Calculations on C<sub>2</sub>H<sub>2</sub> on clean Ir(111) (coverage 0.98 × 10¹⁴ cm⁻², molecular state) with r2SCAN+rVV10 yield a shortest bond from adsorbate C to surface Ir of 2.02 Å, a maximum adsorption-induced C–C bond length change of 0.206 Å and a largest change in carbon-hydrogen bond length on adsorption of 0.026 Å.